Task: estimate the r²SCAN with a full core hole result for an O atom (neighbours Ga at 1.88 Å (which has 5 O), Zn at 2.08 Å (4 O), In at 2.12 Å (5 O), Zn at 2.44 Å (5 O)) in amorphous InGaZnO4 (defect-free, quenched sample 7, 1 eV broadening, energy scale calibrated to ZnO's measured peak) (remark: not checked against measurements; a learned potential made the glass).
Answer: O K-edge absorption cross section at the 1st of 2 peaks 1.12 Mb and peak absorption cross section at the oxygen K edge (2nd peak out of 2) 0.81 Mb